Computed values

CaMo6S8 (space group R-3), r2SCAN structure by PBEsol -> areal ballistic conductance for transport normal to the (0001) plane 0.241 ×10¹⁵ S/m², areal ballistic conductance for transport normal to the (10-10) plane 0.206 ×10¹⁵ S/m², areal ballistic conductance for transport normal to the (11-20) plane 0.203 ×10¹⁵ S/m², areal ballistic conductance for transport normal to the (10-11) plane 0.219 ×10¹⁵ S/m²
Cu3Au-type TaIr3 by HSE06 (remark: not checked against measurements) -> areal ballistic conductance for transport normal to the (001) plane 0.502 ×10¹⁵ S/m², areal ballistic conductance for transport normal to the (110) plane 0.482 ×10¹⁵ S/m², areal ballistic conductance for transport normal to the (111) plane 0.490 ×10¹⁵ S/m², direction-averaged specific Sharvin conductance 0.492 ×10¹⁵ S/m²
Mg3Pt2Al (space group Fd-3m), geometry optimized at the r²SCAN level by r2SCAN + SOC -> areal ballistic conductance for transport normal to the (001) plane 0.372 ×10¹⁵ S/m², areal ballistic conductance for transport normal to the (110) plane 0.390 ×10¹⁵ S/m², areal ballistic conductance for transport normal to the (111) plane 0.381 ×10¹⁵ S/m²
Ti2Rh (space group I4/mmm) by LAK (remark: not checked against measurements) -> areal ballistic conductance for transport normal to the (001) plane 0.387 ×10¹⁵ S/m², areal ballistic conductance for transport normal to the (100) plane 0.572 ×10¹⁵ S/m², areal ballistic conductance for transport normal to the (110) plane 0.496 ×10¹⁵ S/m², areal ballistic conductance for transport normal to the (101) plane 0.552 ×10¹⁵ S/m², areal ballistic conductance for transport normal to the (111) plane 0.499 ×10¹⁵ S/m², direction-averaged specific Sharvin conductance 0.488 ×10¹⁵ S/m²
hcp cesium, geometry optimized at the r²SCAN level by r²SCAN -> areal ballistic conductance for transport normal to the (0001) plane 0.236 ×10¹⁵ S/m², areal ballistic conductance for transport normal to the (10-10) plane 0.233 ×10¹⁵ S/m², areal ballistic conductance for transport normal to the (11-20) plane 0.239 ×10¹⁵ S/m², areal ballistic conductance for transport normal to the (10-11) plane 0.233 ×10¹⁵ S/m²
TiPtSi (space group Pnma), at the r2SCAN equilibrium geometry, lattice constants ordered b < a < c by HSE06 -> areal ballistic conductance for transport normal to the (111) plane 0.0590 ×10¹⁵ S/m²
nickel monosilicide (space group Pmmn), r2SCAN-relaxed structure, a < b < c by r²SCAN -> areal ballistic conductance for transport normal to the (001) plane 0.600 ×10¹⁵ S/m², areal ballistic conductance for transport normal to the (100) plane 0.513 ×10¹⁵ S/m², areal ballistic conductance for transport normal to the (010) plane 0.489 ×10¹⁵ S/m², areal ballistic conductance for transport normal to the (110) plane 0.505 ×10¹⁵ S/m², areal ballistic conductance for transport normal to the (101) plane 0.575 ×10¹⁵ S/m², areal ballistic conductance for transport normal to the (011) plane 0.553 ×10¹⁵ S/m²
BaZnPb (space group P63/mmc), r2SCAN structure by r2SCAN + SOC -> areal ballistic conductance for transport normal to the (0001) plane 0.0474 ×10¹⁵ S/m², areal ballistic conductance for transport normal to the (10-10) plane 0.0701 ×10¹⁵ S/m², areal ballistic conductance for transport normal to the (11-20) plane 0.0698 ×10¹⁵ S/m², areal ballistic conductance for transport normal to the (10-11) plane 0.0670 ×10¹⁵ S/m²
La4CoCd (space group F-43m), geometry optimized at the r²SCAN level by PBEsol -> areal ballistic conductance for transport normal to the (001) plane 0.172 ×10¹⁵ S/m², areal ballistic conductance for transport normal to the (110) plane 0.171 ×10¹⁵ S/m², areal ballistic conductance for transport normal to the (111) plane 0.173 ×10¹⁵ S/m²
Zr5RuSb3 (space group P6_3/mcm), geometry optimized at the r²SCAN level by HSE06 -> areal ballistic conductance for transport normal to the (0001) plane 0.429 ×10¹⁵ S/m², areal ballistic conductance for transport normal to the (10-10) plane 0.298 ×10¹⁵ S/m², areal ballistic conductance for transport normal to the (11-20) plane 0.298 ×10¹⁵ S/m², areal ballistic conductance for transport normal to the (10-11) plane 0.391 ×10¹⁵ S/m²
Au2InGa2 (space group P6_3/mmc), geometry optimized at the r²SCAN level by LAK -> areal ballistic conductance for transport normal to the (0001) plane 0.471 ×10¹⁵ S/m², areal ballistic conductance for transport normal to the (10-10) plane 0.668 ×10¹⁵ S/m², areal ballistic conductance for transport normal to the (11-20) plane 0.679 ×10¹⁵ S/m², areal ballistic conductance for transport normal to the (10-11) plane 0.656 ×10¹⁵ S/m²
ditantalum boride (space group I4/mcm), geometry optimized at the r²SCAN level by PBEsol (remark: the lattice has imaginary phonons at 295 K in one or more functionals) -> areal ballistic conductance for transport normal to the (001) plane 0.807 ×10¹⁵ S/m², areal ballistic conductance for transport normal to the (100) plane 0.500 ×10¹⁵ S/m², areal ballistic conductance for transport normal to the (110) plane 0.486 ×10¹⁵ S/m², areal ballistic conductance for transport normal to the (101) plane 0.741 ×10¹⁵ S/m², areal ballistic conductance for transport normal to the (111) plane 0.685 ×10¹⁵ S/m²
Lu4PdGa12 (space group Im-3m), geometry optimized at the r²SCAN level by PBEsol -> areal ballistic conductance for transport normal to the (001) plane 0.255 ×10¹⁵ S/m², areal ballistic conductance for transport normal to the (110) plane 0.253 ×10¹⁵ S/m², areal ballistic conductance for transport normal to the (111) plane 0.257 ×10¹⁵ S/m²
cubic Laves phase Au2Pb, geometry optimized at the r²SCAN level by r2SCAN + SOC -> areal ballistic conductance for transport normal to the (001) plane 0.151 ×10¹⁵ S/m², areal ballistic conductance for transport normal to the (110) plane 0.159 ×10¹⁵ S/m², areal ballistic conductance for transport normal to the (111) plane 0.160 ×10¹⁵ S/m²
LuNiGe3 (space group Cmmm), r2SCAN structure, axes c < a < b by PBEsol -> areal ballistic conductance for transport normal to the (001) plane 0.449 ×10¹⁵ S/m², areal ballistic conductance for transport normal to the (100) plane 0.469 ×10¹⁵ S/m², areal ballistic conductance for transport normal to the (010) plane 0.216 ×10¹⁵ S/m², areal ballistic conductance for transport normal to the (110) plane 0.462 ×10¹⁵ S/m², areal ballistic conductance for transport normal to the (101) plane 0.432 ×10¹⁵ S/m², areal ballistic conductance for transport normal to the (011) plane 0.443 ×10¹⁵ S/m²
Li2Si (space group R-3m), geometry optimized at the r²SCAN level by PBEsol -> areal ballistic conductance for transport normal to the (0001) plane 0.199 ×10¹⁵ S/m², areal ballistic conductance for transport normal to the (10-10) plane 0.389 ×10¹⁵ S/m², areal ballistic conductance for transport normal to the (11-20) plane 0.383 ×10¹⁵ S/m², areal ballistic conductance for transport normal to the (10-11) plane 0.383 ×10¹⁵ S/m²